CH3C(C)NC adsorbed on Al/Co-terminated CoAl(110) by RPBE//rev-vdW-DF2 (remark: the same calculation in rev-vdW-DF2 missed its lab check; the program warned about an electronic state) -> ΔEf (vs. CH4(g), NH3(g), H2(g)) 5.90 eV
SiH3 on (CH3)3CN-precovered Mo(110) (2.9 (CH3)3CN/nm²), periodic surface cell of 1.75 square nanometres by r2SCAN+rVV10//rev-vdW-DF2 (remark: the same calculation in rev-vdW-DF2 missed its lab check on clean surfaces; an adsorbed state may be short-lived) -> E_form using SiH4 gas and H2 gas as references -2.24 eV
O-site Cl dopant in low-density a-InGaZnO4 (5.24 g/cc), in place of an O atom that was bonded to Zn at 1.99 and 2.00 Å and In at 2.05 and 2.16 Å, Fermi level at the bottom of the conduction band, with 1/2 Cl2 and 1/2 O2 as references by HISS (remark: a learned potential made the glass; not checked against measurements; one site in one model; the ion has left its site, so it's more like an interstitial near a neutral vacancy) -> charged-state formation energy (q = -1) 2.65 eV
MoONCl2 adsorbed on Mo/N-terminated β-Mo2N(001) by r2SCAN+rVV10//rev-vdW-DF2 (remark: the same calculation in rev-vdW-DF2 missed its lab check) -> formation energy relative to Mo(s), HCl(g), NH3(g), H2O(g) and H2(g) -4.96 eV
CH3CC on Si-terminated CoSi2(111) by RPBE//rev-vdW-DF2 (remark: the same calculation in rev-vdW-DF2 missed its lab check) -> E_form using CH4 gas and H2 gas as references 4.50 eV
Si-terminated PtSi(011) slab (axes b < a < c) carrying adsorbed CH3C(O)CHC(CH2)O by r2SCAN+rVV10//rev-vdW-DF2 (remark: the same calculation in rev-vdW-DF2 missed its lab check) -> ΔEf (vs. CH4(g), H2O(g), H2(g)) 3.70 eV
CF3 on CO-precovered Rh(111) (4.0 CO/nm²), periodic surface cell of 1.01 square nanometres by r2SCAN+rVV10//rev-vdW-DF2 (remark: the same calculation in rev-vdW-DF2 missed its lab check on clean surfaces; the slab's lower magnetic state isn't used) -> ΔEf (vs. HF(g), CH4(g), H2(g)) 2.10 eV, ΔE_ads relative to the clean surface (positive = weaker adsorption) 0.10 eV
cyclo[CH(SiH)CHCHCHCH] adsorbed on silicon-terminated C54-TiSi2(111) by rev-vdW-DF2 (remark: this method missed its lab check) -> ΔEf (vs. SiH4(g), CH4(g), H2(g)) 5.24 eV
fluorine interstitial defect in amorphous In-Ga-Zn oxide of metal composition In:Ga:Zn = 3:1:2, at a site where it rests at charge -1 as a fluoride ion, with F bonded to Ga at 2.06 Å, In at 2.07 Å, Zn at 2.35 Å, Fermi level at the conduction band minimum, against ½F2 by HISS (remark: a learned potential made the glass; not checked against measurements; one site in one model) -> charged-state formation energy (q = -1) -3.46 eV
SiHCl on the Mo/Si-terminated (110) surface of tetragonal MoSi2 by r2SCAN+rVV10//rev-vdW-DF2 (remark: the same calculation in rev-vdW-DF2 missed its lab check; some starts fell apart, so it may be short-lived) -> ΔEf (vs. SiH4(g), HCl(g), H2(g)) -1.98 eV
chlorine interstitial defect in amorphous In-Ga-Zn oxide of metal composition In:Ga:Zn = 2:1:1, at a site where it rests at charge -1 as a chloride ion, with Cl bonded to Zn at 2.53 Å, Ga at 2.58 Å, In at 2.68 Å, Fermi level at the conduction band minimum, against ½Cl2 by HISS (remark: a learned potential made the glass; not checked against measurements; one site in one model) -> charged-state formation energy (q = -1) -0.74 eV
BN(C(CH3)(NCH3))(CH3)/Ru(10-11) by rev-vdW-DF2 (remark: this method missed its lab check) -> formation energy ΔEf with respect to gaseous BH3, NH3, CH4 and H2 -0.17 eV
cyclic surface species [CH2CH2CH2CH2CH] on the Si termination of NiSi2(111) by r2SCAN+rVV10//rev-vdW-DF2 (remark: the same calculation in rev-vdW-DF2 missed its lab check) -> E_form using CH4 gas and H2 gas as references 3.27 eV
Cu(CH3CH(CH2)NC(CH3)NCH(CH3)CH3) adsorbed on Al-terminated θ-CuAl2(001) by optB88-vdW//rev-vdW-DF2 (remark: the same calculation in rev-vdW-DF2 missed its lab check) -> formation energy relative to Cu(s), CH4(g), NH3(g) and H2(g) 5.29 eV
interstitial O in amorphous In-Ga-Zn oxide (In:Ga:Zn = 1:3:6), at a site where it rests at charge 0 as a peroxide ion, with O bonded to Ga at 1.95 Å, Zn at 2.00 Å, Zn at 2.23 Å, and O bonded to In at 2.31 Å, In at 2.36 Å, Fermi level at the conduction band minimum, against ½O2 by DD-PBE0 (remark: a learned potential made the glass; not checked against measurements, and a related check on crystals missed; one site in one model) -> charged-state formation energy (q = 0) 1.19 eV
Ru(chd)(CO) adsorbed on Al-terminated RuAl(100), chd: 1,3-cyclohexadiene by optB88-vdW//rev-vdW-DF2 (remark: the same calculation in rev-vdW-DF2 missed its lab check) -> formation energy relative to Ru(s), CH4(g), H2O(g) and H2(g) 6.00 eV